Crystal & Symmetry & System & Theory & Result \\
\hline
TaTe2 & P-6m2 & - & DFT-LDA & DOS within ~0.4 eV of EF 0.701 states/eV per atom \\
Ni5Al6 & Immm & +1% biaxial strain in the (001) plane & r2SCAN meta-GGA & DOS within ~0.4 eV of EF 0.389 states/eV per atom; E_strain 2.471 meV atom⁻¹; average in-plane stress (tensile positive) 3.156 GPa \\
Nb3GaC2 & P6_3/mmc & - & r2SCAN-L & DOS within ~0.4 eV of EF 0.327 states/eV per atom \\
MgHfPtZn & P4_2/mmc & - & HSE06 hybrid DFT & DOS within ~0.4 eV of EF 0.348 states/eV per atom \\